1. Sc2O3 (space group R3m, rhombohedral), at p = 4 GPa: DFT-PBEsol enthalpy relative to the R-3c structure 121.2 meV/atom